First-principles data

Q: What does r²SCAN+rVV10 give for rutile TiO$_{2}$ with 2 Al_Ti and 1 V_O per 8-f.u. cell (fully strained (110) epilayer on IrO$_{2}$, lowest-energy configuration sampled, SG Cm) (remark: not checked against measurements)?
A: The calculated electronic band gap is 2.61 eV.

Task: estimate the DFT (LDA) result for AlN, layered hexagonal, buckling suppressed by constraint, Gd dopant on 8.33% of cation sites (epitaxially strained to the (0001) plane of the wurtzite phase at -3% biaxial strain, single Al$_{44}$Gd$_{4}$N$_{48}$ SQS) (remark: the same calculation in HSE06 missed its lab check; 4f levels left out).
Answer: calculated electronic band gap (counting any defect levels) 2.31 eV

Q: What does HSE06 on r²SCAN+rVV10 geometries give for layered hexagonal phase of GaN containing calcium at 8.33% and germanium at 8.33% of the cation sites, constrained to stay flat (zero pressure, one Ga$_{40}$Ca$_{4}$Ge$_{4}$N$_{48}$ SQS) (remark: this method missed its lab check)?
A: The calculated electronic band gap (counting any defect levels) is 2.35 eV.

Q: What does DD-PBE0 on r²SCAN+rVV10 geometries give for anatase-type TiO$_{2}$ with Ti-site co-doping by 1 Mg and 2 Ta per 16 formula units (most stable of the configurations tested, unstressed P-4m2 structure) (remark: not checked against measurements)?
A: The calculated electronic band gap is 3.66 eV.

Task: estimate the DFT (LDA) result for P42/nmc tetragonal ZrO$_{2}$ containing 3.12% magnesium and 3.12% tungsten on the metal sites (zero pressure, one Zr$_{30}$MgWO$_{64}$ SQS) (remark: not checked against measurements).
Answer: calculated electronic band gap (counting any defect levels) 2.83 eV

Task: estimate the HSE06 on r²SCAN+rVV10 geometries result for wurtzite AlN co-doped with Zn (16.7% of cation sites) and Ta (8.33% of cation sites) (stress-free, single Al$_{36}$Zn$_{8}$Ta$_{4}$N$_{48}$ special quasirandom structure, lowest-barrier path found without constraints for polarization reversal in 48 formula units).
Answer: calculated electronic band gap (at the transition state) 2.85 eV

Q: What does HSE06 on r²SCAN+rVV10 geometries give for Zn$_{0.67}$Mg$_{0.33}$O (wurtzite), Be content 8.33% of cation sites (zero pressure, one Zn$_{28}$Mg$_{16}$Be$_{4}$O$_{48}$ SQS) (remark: this method missed its lab check)?
A: The calculated electronic band gap (counting any defect levels) is 3.53 eV.

Q: What does HSE06 on r²SCAN+rVV10 geometries give for a perovskite (SrHfO$_{3}$)_8 cell with N occupying 1 and F occupying 1 of the O positions (stress-free P1 structure, lowest-energy arrangement identified) (remark: not checked against measurements)?
A: The calculated electronic band gap is 5.04 eV.